Mg3CdZn2O6 (space group P3m1), neutral Zn vacancy (site 1 of 2), 36-atom cell by DFT (LDA) (remark: doubtful: the moment doesn't fit the electron count, so bands are partly filled on this k-mesh) → net spin magnetic moment per cell 1.747 μB, maximum atom-resolved spin moment 0.277 μB
ordered WS0.5Se1.5 (space group P3m1), neutral W vacancy (next to 6 Se), supercell of 24 atoms by r²SCAN+D3(BJ) (remark: doubtful: the moment doesn't fit the electron count, so bands are partly filled on this k-mesh) → net spin magnetic moment per cell 0.750 μB, maximum atom-resolved spin moment 0.113 μB
ordered Hg0.5Zn0.5Se0.5Te0.5 (space group P3m1), neutral native Hg interstitial, supercell of 36 atoms by DFT (r2SCAN) (remark: doubtful) → net spin magnetic moment per cell 0.249 μB, maximum atom-resolved spin moment 0.065 μB
ScZnGaO4 (space group R3m), neutral Ga vacancy, 28-atom cell by DFT (LDA) → net spin magnetic moment per cell 2.999 μB, maximum atom-resolved spin moment 0.256 μB
AlPO4 (space group I-4), Ge substituting for Al, 1 in 5 by DFT (PBEsol) → net spin magnetic moment per cell 1 μB, maximum atom-resolved spin moment 0.175 μB
ordered NaTa0.5Nb0.5O3 (space group R3), N on the O site (site 1 of 2), site fraction 1/18 by DFT (PBEsol) → net spin magnetic moment per cell 1 μB, maximum atom-resolved spin moment 0.457 μB
CdMgTe2 (space group P3m1), neutral Mg vacancy, 36-atom cell by r²SCAN+D3(BJ)-ATM (remark: doubtful: the moment doesn't fit the electron count, so bands are partly filled on this k-mesh) → net spin magnetic moment per cell 0.500 μB, maximum atom-resolved spin moment 0.057 μB
Li3PS4 (space group I-42m), neutral P antisite on the S site, supercell of 32 atoms by DFT (r2SCAN) → net spin magnetic moment per cell 1 μB, maximum atom-resolved spin moment 0.279 μB